First-principles data

[r²SCAN] (100)-oriented magnesium metaphosphate surface in C2/c, terminated by 2 O, with P and O beneath: surface energy = 1.09 J/m2